Calculated properties

With r²SCAN+rVV10, with faces that a learned potential relaxed and DFT didn't, we obtain for KY2Ge2Te2 (R-3m, No. 166) an E_form of a 5 nm particle from MLFF-relaxed slabs not re-relaxed in DFT of -1.045 eV per atom.
Calculations on C38-type manganese aluminum germanide with r²SCAN, with faces that a learned potential relaxed and DFT didn't yield an E_form of a 5 nm particle from MLFF-relaxed slabs not re-relaxed in DFT of -0.019 eV per atom.
Calculations on aluminum fluoride (P-1, No. 2) with r²SCAN, with faces that a learned potential relaxed and DFT didn't yield an E_form of a 5 nm particle from MLFF-relaxed slabs not re-relaxed in DFT of -3.757 eV per atom.
Calculations on NdAgOS (P4/nmm, No. 129) (face: (0 0 1)) with r²SCAN, with faces that a learned potential relaxed and DFT didn't yield an E_form of a 5 nm particle from MLFF-relaxed slabs not re-relaxed in DFT of -1.994 eV per atom.